pristine Rh(111), ordered monolayer of the alcohol C8H18O (R-OH → RO* + ½ H2, R = octyl), surface density 5.36 molecules per nm², 1 in each cell by r2SCAN+rVV10 on rev-vdW-DF2 geometries (remark: this kind of calculation missed its lab check; such changes were mostly too negative) -> work function shift ΔΦ on coating -1.57 eV
gaseous PH(NEt2)2⁺, doublet, cation of: bis(diethylamino)phosphine by ωB97X-D3(BJ) -> lowest Hirshfeld spin population on one diethylamido ligand 0.07, highest Hirshfeld spin population on one diethylamido ligand 0.45
TiSi [Pnma], Co migration by the vacancy mechanism, on Si's site, paired with a vacancy of Si, axes b < c < a by r²SCAN -> q_Bader(Co) at the transition state -1.48 e, μ(Co) at the transition state 0 μB, V_rel (saddle point) 3.2 Å^3, shortest Co-Si interatomic distance at the saddle point 2.28 angstrom, shortest Co-Ti interatomic distance at the saddle point 2.29 angstrom
bare β-Ga2O3(010), surface Ga atom (bonded to 3 O, and to O of the adsorbate; 0.1 Å above the adsorbate-free surface's top heavy atom) beside intact adsorbed hexafluoroacetylacetone (enol), coverage 0.73 per nm² by PBEsol ΔSCF on r2SCAN+rVV10 geometries (remark: its lab check passed, but had no case like this; the surface is metastable, as it has a lower form; at best metastable, as a reacted form is lower; a bond of the surface opens) -> Ga 2p3/2 binding energy shift relative to the substrate peak 0.48 eV
Si4O5N2 on (001) silicon, Si atom (bonded to 3 Si at 2.37 to 2.45 Å; 3.2 Å from the defect's centre; 0.8 Å into the Si from the interface) at an O vacancy with added F (charge -1; 2.1 Å into the amorphous Si4O5N2 from the interface) in a stack by r2SCAN ΔSCF on HSE06 geometries (remark: atoms' shifts narrowly missed their lab check; one small model of the interface; the frozen core made Si's shifts 12% too large in test molecules) -> Si 2p binding energy shift with respect to the average in the interior of defect-free silicon -1.30 eV
N vacancy near the interface of pseudomorphic Al0.5Ga0.5N on GaN(0001), 6.1 Å into the GaN from interface 2 (N-face (000-1) GaN against Al0.5Ga0.5N), site bonded to 4 Ga by TASK (remark: one site in one model; one charge is only metastable; the same calculation in HSE06 missed its lab check) -> (+3/+1) charge transition level above the VBM of GaN -0.03 eV, (+2/+1) charge transition level above the VBM of GaN -0.12 eV
regular O atom (as a self-trapping site) near the interface of SiO2 on the polar faces of 4H-SiC (model 3), 1.1 Å into the amorphous SiO2 from interface 1, the Si face (0001) of 4H-SiC against SiO2, site bonded to 2 Si by HISS (remark: one site in one model; shallow levels aren't counted) -> charge state stable throughout the bandgap of 4H-SiC 0.00 e
(10-14) MnCl2 surface, reaction Mn* + 2 Cl* + CH3SH(g) → Mn vacancy + MnCl(SCH3)(g) + HCl(g) at a top Mn atom (originally bonded to 5 Cl), surface unit cell of 1.58 nm² by RPBE//r2SCAN+rVV10 (remark: r2SCAN+rVV10 missed its lab check on which materials etch) -> overall reaction energy, normalised to the number of atoms removed 1.73 eV
gaseous Pt(OH)(acac), name: (acetylacetonato)(hydroxo)platinum by binary-encounter-Bethe (BEB) theory on G0W0 levels//ωB97X-D3(BJ) (remark: not checked against measurements) -> total EI cross section (70 eV) 25.2 Å², total EI cross section (100 eV) 24.9 Å², total EI cross section (200 eV) 20.3 Å², total EI cross section (500 eV) 12.3 Å², total EI cross section (1000 eV) 7.51 Å²
a-GaZnO (Ga:Zn = 5:1), in the absence of defects by HSE06 ΔSCF on r2SCAN geometries (remark: such values missed their lab check; a learned potential made the glass) -> shift in the mean O 1s − Ga 2p binding-energy difference vs. crystalline β-Ga2O3, averaged over 8 quenched samples -0.09 eV, shift in the mean O 1s − Ga 2p binding-energy difference vs. crystalline β-Ga2O3, minimum over 8 quenched samples -0.13 eV, change in the mean O 1s − Ga 2p binding-energy difference relative to crystalline β-Ga2O3, highest of 8 quenched samples -0.01 eV, 1σ variation of the shift in mean ΔBE(O 1s − Ga 2p) across 8 quenched models 0.04 eV, ΔΔE_B(O 1s − Zn 2p), atom-averaged, relative to crystalline ZnO, mean over 8 quenched samples 0.02 eV, Δ(mean ΔBE O 1s − Zn 2p) vs crystalline ZnO, lowest among 8 quenched samples -0.17 eV
hexagonal 4H-SiC(11-20), initially bare, with Cl adsorbed at 7.5 per nm², removal of one surface atom as SiCl(g), surface unit cell of 1.07 nm² by r2SCAN+rVV10 (remark: not checked against measurements; an upper bound) -> lowest removal energy found among the sites, with any ligands supplied by the surface 4.71 eV
gas-phase dissociative electron attachment e⁻ + Ru(acac)2(cod) → Ru(acac)2⁻ + cod, acac: acetylacetonato, cod: 1,5-cyclooctadiene by B2GP-PLYP-D3(BJ)//ωB97X-D3(BJ) (remark: not checked against measurements) -> thermodynamic energy threshold E_thr at 0 K 1.24 eV
amorphous In-Ga oxide (In:Ga = 2:1), O atom (bonded to 2 In and 1 Ga at 1.84 to 2.13 Å), defect-free, quenched sample 7 by HSE06 on r2SCAN geometries (remark: such values missed their lab check; a learned potential made the glass) -> ¹⁷O QCC (C_Q) 4.43 MHz
the aqueous cleavage of the Zr-O bond of Zr(OSiH3)2(OH)-OSiH3 (a cluster model of a silicate of Zr) by H2O2 (keeping its O-O bond), 3 further explicit waters, etchant at 1 mol/L, a path on which the metal first binds the new group by LC-ωPBE-D3(BJ)/SMD//B3LYP-D4 (remark: this method missed its lab check; includes the metal's uptake of water; the metal may hold too few waters; forms with a further bridge, which can be much lower, were left out) -> ΔG(separated reactants → Int3, 25 °C) with the bond unbroken and a new metal-bound group other than H₂O -13.3 kJ/mol, Gibbs free energy of the fourth transition state (Zr-O bond cleavage) relative to the separated reactants at 25 °C 13.3 kJ/mol, G_rel of the product complex (25 °C, reference: infinitely separated reactants) -7.1 kJ/mol
the reaction MoO2I2* → MoO2I* + I* on Mo(321) precovered with 5.4 I per nm², 1.11 nm² cell by harmonic transition-state theory on r2SCAN+rVV10//rev-vdW-DF2 (remark: the same calculation in rev-vdW-DF2 missed its lab check on clean surfaces' barriers; the saddle has no imaginary mode on a rigid slab; the layer rearranges into a higher form than its reference, and a lower one may exist; may be too fast, as any rise to the separated fragments isn't counted) -> log₁₀ of the reaction probability per gas-surface collision at 300 °C, without blocking by the layer 0.0
α-Al2O3 [R-3c, #167], Zn in an interstitial position, q = +2 by r2SCAN + T-matrix (remark: not checked against measurements; the defect's scattering is probably a little low; a charged defect's resonance can depend on the cell's size) -> lowest resonance frequency in phonon scattering from the phase shifts, including broad resonances 4.4 THz
cubic Ta [Im-3m, #229], Bi impurity by r²SCAN (remark: this method missed its lab check on differences between solutes) -> activation energy for vacancy-mediated diffusion at equilibrium, referenced to the most stable site 3.73 eV
zinc blende Al0.75Sc0.25N co-doped with 2.08% Mg and 2.08% Hf on the cation sites, zero pressure, one Al34Sc12HfMgN48 SQS by HSE06 on r2SCAN+rVV10 geometries (remark: not checked against measurements) -> VBM position with the wurtzite VBM as zero, anion-aligned 0.04 eV, LUMO level relative to the wurtzite phase's LUMO, aligned at the anions -0.95 eV
fluorinated rutile SnO2(110), with 4.7 terminal F and 4.7 bridging F per nm², recoil ejection of O from the surface, 9.171 eV O recoil perpendicular to and away from the surface, site 2.02 Å below the outermost atom, 3 O–Sn surface bonds, cell area 1.29 nm², 0 K, one run by r2SCAN molecular dynamics -> outward normal displacement of O at t = 5.19 fs 0.54 angstrom, outward normal displacement of O at t = 10.84 fs 1.07 angstrom, outward normal displacement of O at t = 16.76 fs 1.51 angstrom, outward normal displacement of O at t = 27.05 fs 2.02 angstrom, outward normal displacement of O at t = 40.04 fs 2.52 angstrom, outward normal displacement of O at t = 54.34 fs 3.00 angstrom
Al(CH3CH(CH2)CH3)3 adsorbed on Al/Ru-terminated RuAl(110) by RPBE//rev-vdW-DF2 (remark: the same calculation in rev-vdW-DF2 missed its lab check) -> ΔE_ads (negative for stable adsorption) -0.14 eV, formation energy w.r.t. Al(s) + CH4(g) + H2(g) 9.51 eV
gaseous Co(C13H19N2)2 (C13H19N2 has SMILES CC(C)N=c1cccccc1[N-]C(C)C), from the crystal with space group P-1, 2 formula units per primitive cell by rev-vdW-DF2 -> molecular dipole moment 0.06 D, average Co–N bond length 1.940 angstrom
trigonal intermetallic Pd2Al3 [P-3m1, #164], unsupported 1.05-nm-thick nanosheet with (11-20) faces, made, thickness of 5 atomic planes by RPBE on rescaled r2SCAN geometries (remark: not checked against measurements) -> excess energy with respect to bulk at 0 K 0.229 eV atom⁻¹, effective surface energy γ_eff at 0 K (excess energy per nominal area) 1.18 J/m2
reaction Al(CH3CH(CH2)CH3)3* → Al(CH3CH(CH2)CH3)2* + CH3CH(CH2)CH3* on Al/Sc-terminated Al3Sc(111) precovered with 15.3 Al per nm², 2.03 nm² surface supercell by harmonic transition-state theory on rev-vdW-DF2 (remark: this method missed its lab check on clean surfaces' barriers; the surface itself rearranges; an adsorbed state may be short-lived; the layer rearranges into a higher form than its reference, and a lower one may exist; no saddle, as the path falls straight to the products; may be too fast, as any rise to the separated fragments isn't counted) -> log10 of the rate constant of the forward reaction in s⁻¹ at 200 °C 13.0, log10 of the rate constant of the forward reaction in s⁻¹ at 300 °C 13.0, log10 of the rate constant of the forward reaction in s⁻¹ at 400 °C 12.9
gaseous OiPr, name: isopropoxyl radical by G0W0@ωB97X-D3(BJ)//ωB97X-D3(BJ) (remark: not checked against measurements) -> vertical ionization energy from occupied level 7 (counted from the HOMO, degenerate levels as one) 14.1 eV, vertical ionization energy from occupied level 8 (counted from the HOMO, degenerate levels as one) 14.4 eV, vertical ionization energy from occupied level 9 (counted from the HOMO, degenerate levels as one) 15.0 eV, vertical ionization energy from occupied level 10 (counted from the HOMO, degenerate levels as one) 15.8 eV, vertical ionization energy from occupied level 11 (counted from the HOMO, degenerate levels as one) 16.5 eV, vertical ionization energy from occupied level 12 (counted from the HOMO, degenerate levels as one) 16.9 eV
cubic intermetallic OsAl [Pm-3m, #221], vanadium diffusing by the vacancy mechanism, V on an Os site next to an Os vacancy, the lowest-energy complex having V shifted to Al's site, μ limits set by elemental references or spontaneous vacancies, other phases excluded by PBEsol on r2SCAN geometries (remark: the same calculation in r2SCAN missed its lab check; an upper bound; diffusion in real samples may be far faster) -> diffusion activation energy at the equilibrium vacancy concentration under Os-rich conditions 3.79 eV, diffusion activation energy at the equilibrium vacancy concentration under Al-rich conditions 3.08 eV
complexation reaction [Mo(H2O)6]³⁺ + C2O4²⁻ = [Mo(C2O4)(H2O)4]⁺ + 2 H2O in water, ligand, in any protonation state: oxalate by ωB97M-V/SMD//B3LYP-D4 with no outer waters (remark: this method missed its lab check; the method's mean absolute error on like measurements is 9.3 log units) -> log10 K_assoc at T = 25 °C 24.0, standard Gibbs free energy change for the reaction at 25 °C -137.0 kJ/mol
transition state for diffusion of B into the Mo/Si-terminated tetragonal MoSi2(110) surface, B areal density 1.9 nm⁻², path endpoints: lowest-energy subsurface sites ≤ 2.15 Å and 2.15–4.3 Å deep by rev-vdW-DF2 (remark: the saddle leads to a state with a displaced host atom) -> maximum host-atom displacement Δr_max 1.89 angstrom, strain energy in the host matrix 3.46 eV
single Cl-for-O substitution in an amorphous InGaZnO4 model obtained by cooling at 3 K ps⁻¹, averaged over sites by HSE (remark: a learned potential made the glass; not checked against measurements; some of the neutral vacancies are shallow in r2SCAN, and may ionise in a larger cell) -> Fermi level, counted upwards from the conduction band minimum, at which the ion takes two electrons and parts into a neutral O vacancy and a distant ion (charge +1) 0.49 eV
Re(0001) with 3.8 Br per nm² on its terrace, etch step *ReBr3 + *Br → ReBr4(g) (the Re is an adatom, and takes Br from the terrace), 1.05 nm² cell by r2SCAN+rVV10 (remark: not checked against measurements; a structure isn't fully relaxed; other bonds change too; the saddle covers only part of the step) -> Ea,rev (from an intermediate) 1.01 eV
Si0.5Ge0.5(100)-(2×1), with one H on each dimer atom, recoil ejection of GeH from the surface, kick 50° from the outward normal at a random open azimuth to the group GeH as a whole, which has 2 Ge-Ge and 1 Ge-Si bonds to the surface and whose Ge lies 1.45 Å below the highest atom, 1.22 nm² cell at 0 K by r²SCAN -> mean Ge-Ge bond length between it and the surface before the kick 2.45 angstrom, interatomic distance in the Ge–Si bond to the surface before momentum transfer 2.45 angstrom, d_Ge–H (intragroup, before kick) 1.54 angstrom, total QTAIM charge of the group prior to recoil -0.08 e
α-quartz GeO2, Y-for-Ge substitution, charge +1, spin 1, about C1 symmetry, nucleus: Ge with 4 O at 1.72 to 1.81 Å, 4.04 Å from the atom with the most spin by HSE (remark: a lower, rearranged state exists; the ground state is unsure; the isotropic part lacks core polarization) -> ⁷³Ge hyperfine principal value A1 (ordered by increasing magnitude) 8.95 MHz, ⁷³Ge principal hyperfine coupling constant of intermediate magnitude 9.11 MHz, principal ⁷³Ge HFCC of greatest magnitude 9.70 MHz
gaseous Al(CF3)2, name: bis(trifluoromethyl)aluminium by G0W0@ωB97X-D3(BJ)//ωB97X-D3(BJ) (remark: not checked against measurements) -> vertical ionization energy from occupied level 13 (counted from the HOMO, degenerate levels as one) 37.9 eV, vertical ionization energy from occupied level 14 (counted from the HOMO, degenerate levels as one) 40.4 eV